{"compound": "ruthenium(0001) carrying a quarter monolayer of oxygen in hcp hollows, (2×2)", "system": "band of the antisymmetric deformation of CH3 bonded to three Ru (the lower in wavenumber of 2 such; one mode per cell) at the reacting site after the step AlMe3 → AlMe2* + Me*, in-plane cell area of 1.0 nm²", "method": "DFT (PBEsol)", "remark": "not checked against measurements; the product may have lower forms", "IR intensity per cell from the dynamic dipole normal to the surface [km/mol]": 0.0}
{"compound": "α-cristobalite SiO2(101) with 4.9 single silanols per nm²", "system": "band of the Si-O stretch of O bonded to Mo and Si (mixed with the Mo-O stretch of O bonded to Mo and Si; one mode per cell) at the reacting site after the step O-Mo(NMe2)3* → O-MoH(NMe2)2* + MeN=CH2 (earlier: Mo(NMe2)4 binds at O-H and loses NMe2 as HNMe2), 1.6 nm² cell", "method": "DFT (PBEsol)", "remark": "not checked against measurements; the product may have lower forms", "IR intensity per cell from the dynamic dipole normal to the surface [km/mol]": 370}